First-principles data

| formula | symmetry | system | functional | remark | result |
|---|---|---|---|---|---|
| Mg6TiO8 | Fm-3m | - | LDA | - | harmonic average of the effective mass of holes over crystal directions 1.895 mₑ |
| monoclinic Li₂Ge₂S₃ | C2/m | - | TASK | - | harmonic average of the effective mass of holes over crystal directions 0.963 mₑ |
| trigonal LaOsSbO₆ | P312 | - | vdW-DF-cx | doubtful: the gap is so narrow that the bands may be inverted | harmonic average of the effective mass of holes over crystal directions 1.813 mₑ |
| M-gadolinium niobate | - | +2% axial strain in the [010] direction | PBEsol | - | harmonic average of the effective mass of holes over crystal directions 1.606 mₑ; largest atomic spin magnetic moment 6.873 μ_B; energy difference ΔE with respect to the unstrained lattice 2.652 meV/atom; uniaxial stress σ (positive in tension) 3.370 GPa |